Task: estimate the LDA result for Li2GeWO6 (R-3) (+2.4% biaxial strain in the (10-10) plane).
Answer: energy relative to the unstrained cell 12.41 meV/atom and mean in-plane stress, positive in tension 8.578 GPa

Task: estimate the AM05 result for HfZrCrN3 (I4mm).
Answer: computed band gap 0.00 eV